{"formula": "InGaZnO₄ with an amorphous structure", "case": "Zn atom (bonded to 5 O; 2.80 Å from the defect) at interstitial H (charge -1; as a hydroxyl; nearest metals Ga at 2.6 Å, Zn at 2.6 Å, Zn at 2.8 Å, In at 2.9 Å and In at 3.1 Å)", "xc": "r2SCAN", "remark": "such values missed their lab check; a learned potential made the glass; metals trap two of the electrons, and in HSE06 such forms are almost never as stable as charge +1", "nuclear quadrupole coupling constant C_Q of ⁶⁷Zn [MHz]": -21.9, "η (EFG)": 0.81}